Calculated properties

3C-carborundum [F-43m], substitutional Sn impurity at the Si site, N_defect = 1E+20 cm-3, zero defect charge by HSE06 (partly with r2SCAN force constants) + T-matrix and Boltzmann transport (remark: the same calculation in r2SCAN missed its lab check; may not be converged in the phonon mesh; from a small supercell, whose images affect the defect strongly) => reduction of the lattice thermal conductivity at 300 K 60 %, added thermal resistivity at 300 K 2.8 m K/kW
AlN (aluminium nitride), substitutional H impurity at the N site, 1×10²⁰ defects per cm³, -1 charge state, spin 1/2, H relaxed to an interstitial-like position next to its vacated site, excluding scattering by free carriers, orientationally averaged by r2SCAN + T-matrix and Boltzmann transport (remark: this method missed its lab check on dopants that give free carriers; the defect's scattering is probably a little low; leaves out scattering by the defect's spin or reorientation; the change in the bonds probably reaches beyond the atoms calculated) => reduction of the lattice thermal conductivity at 300 K 70 %, added thermal resistivity at 300 K 6.6 m K/kW
rhombohedral ZnInGaO4 (IGZO) [R3m], substitutional Sb impurity at the Ga site, ordered cell, q = +2, no phonon-electron scattering, n_def = 1e20 cm⁻³, isotropic average by r2SCAN + T-matrix and Boltzmann transport (remark: this method missed its lab check on dopants that give free carriers; the defect's scattering is probably a little low; the real, disordered material conducts heat much less well; probably a little high, from the phonon mesh) => reduction of the lattice thermal conductivity at 300 K 12 %, added thermal resistivity at 300 K 5.5 m K/kW
Si (elemental silicon), N at an interstitial site, defect charge +1, concentration 1e20 cm⁻³, carrier-phonon scattering not included by HSE06 (partly with r2SCAN force constants) + T-matrix and Boltzmann transport (remark: the same calculation in r2SCAN missed its lab check on dopants that give free carriers; from a small supercell, whose images affect the defect strongly) => reduction of the lattice thermal conductivity at 300 K 55 %, added thermal resistivity at 300 K 7.0 m K/kW
zinc-blende boron nitride, substitutional Ta impurity at the B site, charge state 0, 2 unpaired spins, defect concentration 1e20 cm⁻³ by HSE06 (partly with r2SCAN force constants) + T-matrix and Boltzmann transport (remark: the same calculation in r2SCAN missed its lab check; leaves out scattering by the defect's spin or reorientation; the force constants are rough) => reduction of the lattice thermal conductivity at 300 K 68 %, added thermal resistivity at 300 K 2.3 m K/kW